[binary-encounter-Bethe (BEB) theory on G0W0 levels//ωB97X-D3(BJ)] gaseous GaMe(NHMe), name: methyl(methylamido)gallium (remark: not checked against measurements): electron energy at the peak of the ionisation cross section = 72 eV